{"formula": "methylated a-SiO2 representing SiOCH, with surface densities of 2.8 nm⁻² for Si-CH3 and 1.4 nm⁻² for OH", "case": "reaction O-H* + AlH3(NMe3) → O-AlH2(NMe3)* + H2 (AlH3(NMe3) = trihydrido(trimethylamine)aluminium) at a full inhibitor layer of (dimethylamino)trimethylsilane (bound by SiMe3(NMe2) + H* → SiC3H9* + C2H7N; 0.7 per nm²), 1.45 nm² surface unit cell, gas-phase pressure of 10 Pa", "xc": "transition-state theory on optB88-vdW//r2SCAN+rVV10", "remark": "not checked against measurements; one patch of a glass that a learned potential made; the slab may have a lower form; with estimated vibrations", "log10 of the rate constant from the adsorbed state in s⁻¹ at 250 °C": -2.2}
{"formula": "amorphous HfO2 surface with an OH density of 6.7 nm⁻²", "case": "reaction O-[C4H12NSi]* + Hf(NEtMe)4 → O-Hf(NEtMe)3* + [C4H12NSi]NEtMe (Hf(NEtMe)4 = tetrakis(ethylmethylamido)hafnium) at a full inhibitor layer of bis(dimethylamino)dimethylsilane (bound by SiMe2(NMe2)2 + H* → SiC4H12N* + C2H7N; 1.7 per nm²), 1.19 nm² surface unit cell, gas-phase pressure of 10 Pa", "xc": "transition-state theory on ωB97M-V//r2SCAN+rVV10", "remark": "not checked against measurements; a higher saddle may lie on the way; from a constrained structure, not a true saddle; one patch of a glass that a learned potential made; other bonds change too; the true top may be higher; with estimated vibrations", "log10 of the rate constant from the adsorbed state in s⁻¹ at 250 °C": -7.1}
{"formula": "W(110)-(2×1)-O (0.5 ML, threefold hollow sites)", "case": "reaction [C6H6N]* + Ru(EtCp)2 → EtCp* + [C6H6N]Ru(EtCp) (Ru(EtCp)2 = bis(ethylcyclopentadienyl)ruthenium) at a full inhibitor layer of aniline (bound by aniline → C6H6N* + ½ H2; 3.5 per nm²), less one molecule per cell,, 1.70 nm² surface unit cell, gas-phase pressure of 10 Pa", "xc": "transition-state theory on rev-vdW-DF2//r2SCAN+rVV10", "remark": "not checked against measurements; a lower path may exist; an inhibitor lifts off the surface, over an unknown barrier; from a constrained structure, not a true saddle; with estimated vibrations", "log10 of the rate constant from the adsorbed state in s⁻¹ at 250 °C": -20.5}
{"formula": "clean Ru(0001) surface", "case": "reaction [C8H18O3P]H* + Hf(NMe2)4 → [C8H18O3P]Hf(NMe2)3* + HNMe2 (Hf(NMe2)4 = tetrakis(dimethylamido)hafnium) at a full inhibitor layer of octylphosphonic acid (bound by OctPO3H2 → PC8H18O3* + ½ H2; 5.7 per nm²), 1.57 nm² surface unit cell, gas-phase pressure of 10 Pa", "xc": "transition-state theory on optB88-vdW//r2SCAN+rVV10", "remark": "not checked against measurements; a lower path may exist; an inhibitor lifts off the surface, over an unknown barrier; from a constrained structure, not a true saddle; with estimated vibrations", "log10 of the rate constant from the adsorbed state in s⁻¹ at 250 °C": -86.7}
{"formula": "clean Cu(111) surface", "case": "reaction HfCp(NMe2)3 → Hf(C5H5)(NMe2)2* + NMe2* (HfCp(NMe2)3 = (cyclopentadienyl)tris(dimethylamido)hafnium) at a full inhibitor layer of thiophene (bound by thiophene → C4H3S* + ½ H2; 4.7 per nm²), less one molecule per cell,, 1.48 nm² surface unit cell, gas-phase pressure of 10 Pa", "xc": "transition-state theory on optB88-vdW//r2SCAN+rVV10", "remark": "not checked against measurements; a surface atom is drawn up, over an unknown barrier; an unconfirmed saddle; the inhibitors move aside, over an unknown barrier; with estimated vibrations", "log10 of the rate constant from the adsorbed state in s⁻¹ at 250 °C": -8.8}